DFT results

compound  functional  remark  thermodynamic threshold energy at 0 K [eV]
the gas-phase dissociative ionization e⁻ + P(NH2) → P + NH2⁺ + 2 e⁻  PBE0-D3(BJ)//ωB97X-D3(BJ)  not checked against measurements; a ground state's spin is unsure  14.29